Computed values

When Ca5LaTl6 (Cmmm, orthorhombic) is calculated with r2SCAN, the ΔE_f is -0.53 eV per atom.

When AuSn5Sb4 (I4/mmm, tetragonal) is calculated with r2SCAN+rVV10, the ΔE_f is 0.01 eV per atom.

We ran r2SCAN on Cs2HBO2 (Cmc21) and found that its ΔE_f is -1.67 eV per atom.

We ran r2SCAN+rVV10 on KLiPuCl5 (C2/c, monoclinic) and found that its ΔE_f is -2.32 eV per atom.

When CaAu4InGa2 (R-3m, rhombohedral) is calculated with r2SCAN, the ΔE_f is -0.39 eV per atom.

When CaLa4Zn5 (P4/mmm) is calculated with r2SCAN, the ΔE_f is -0.31 eV per atom.

When NiIrCuGe (F-43m, cubic) is calculated with r2SCAN, the ΔE_f is -0.12 eV per atom.

When Hf4GaC2Se (P-6m2, hexagonal) is calculated with r2SCAN, the ΔE_f is -1.06 eV per atom.

We ran r2SCAN+rVV10 on Li3VSe2S2 (Cmm2) and found that its ΔE_f is -1.15 eV per atom.

When PdI4Br (Amm2, orthorhombic) is calculated with r2SCAN+rVV10, the ΔE_f is -0.10 eV per atom.

We ran r2SCAN on LaRu3Ga2 (P6/mmm, hexagonal) and found that its ΔE_f is -0.37 eV per atom.

We ran r2SCAN on Ca3LaSi8 (P-4m2, tetragonal) and found that its ΔE_f is -0.49 eV per atom.